Computed values

rev-vdW-DF2 gives the band of the skeletal bend at C bonded to three C and N (mixed with the skeletal bend at Mo bonded to three N and O; rock of CH3 bonded to C; one mode per cell) at the reacting site after the step O-H* + Mo(NtBu)2(NMe2)2 → O-Mo(NtBu)2(NMe2)* + HNMe2 on alpha-cristobalite SiO2 (101) surface carrying 4.9 × 10¹⁴ single silanols/cm² (1.6 nm² surface cell) (remark: such values missed their lab check in r2SCAN+rVV10; the product may have lower forms) a harmonic vibrational frequency of 454 1/cm.